First-principles data

| Compound | Symmetry | Case | Theory | Remark | Result |
|---|---|---|---|---|---|
| hydroxylated monoclinic ZrO2 (-111) facet with 4.5 μ-OH groups per nm² | - | C atom (bonded to 2 H and 2 C; one of 2 alike) of intact adsorbed Ru(EtCp)2, coverage 0.75 per nm² | r2SCAN ΔSCF on r2SCAN+rVV10 geometries | not checked against measurements | core-level C 1s binding-energy shift (relative to C bonded to 2 H and 2 C in gaseous Ru(EtCp)2) -0.50 eV; initial-state part of the C 1s shift (relative to C bonded to 2 H and 2 C in gaseous Ru(EtCp)2) 0.37 eV; final-state (screening) part of the C 1s shift (relative to C bonded to 2 H and 2 C in gaseous Ru(EtCp)2) -0.87 eV |
| orthorhombic RhSi | Pnma | lithium on the silicon site, rich limits set by the pure elements or spontaneous vacancies, ignoring other compounds | RPBE on r2SCAN geometries | not checked against measurements | Li impurity formation energy in the Rh-rich limit, referenced to bulk Li -0.07 eV; Li impurity formation energy in the Si-rich limit, referenced to bulk Li 1.51 eV |